Calculated properties

| Compound | Symmetry | Theory | Result |
|---|---|---|---|
| Gd₃GaCl₃ | Pm3̄m | r2SCAN+rVV10 | nearest neighbours (Gd–Cl) 2.83 Å; nearest neighbours (Gd–Ga) 2.83 Å |
| Sr₃Au₂Sn₃ | Cmcm | DFT (r2SCAN) | nearest neighbours (Au–Sn) 2.80 Å; nearest neighbours (Sr–Sn) 3.37 Å; nearest neighbours (Sr–Au) 3.38 Å |
| CuAgIn | Ima2 | DFT (r2SCAN) | nearest neighbours (Cu–Cu) 2.60 Å; nearest neighbours (Cu–In) 2.70 Å; nearest neighbours (Cu–Ag) 2.72 Å |
| Cr5NiRh6 | Immm | DFT (r2SCAN) | nearest neighbours (Cr–Rh) 2.60 Å; nearest neighbours (Ni–Rh) 2.60 Å |